Formula	System	Functional	Remark	Bader effective charge of chlorine in the ground state [e]	Cl Bader charge (core-hole state, incl. hole charge) [e]	Bader electrons gained by the adsorbate upon core-hole creation (overestimates the charge transfer)
monoclinic HfO$_2$($\bar{1}$11) hydroxylated to 2.3 bridged and 2.3 terminal OH groups/nm²	Cl atom (in ClMoO2; bonded to Mo) of the adsorbed product of the step O-H* + MoO2Cl2 → O-MoO2Cl* + HCl, coverage 0.76 per nm²	r2SCAN on r2SCAN+rVV10 geometries	the product may have lower forms	-0.49	0.13	0.32